[r2SCAN] wurtzite CdS (P63mc) with In on 1.39% of the Cd sites (2.8×10²⁰ cm⁻³), periodic array of neutral dopants, at the undoped r2SCAN+rVV10 lattice, site symmetry 3m (remark: not checked against measurements): mean NN distance dNN of In = 2.492 Å, shortest nearest-neighbour bond length at the indium atom = 2.491 Å, d_max(In–NN) = 2.495 Å, displacement Δr of In relative to the host lattice site = 0.00 Å, average first-shell distance around the replaced atom in the undoped lattice = 2.534 Å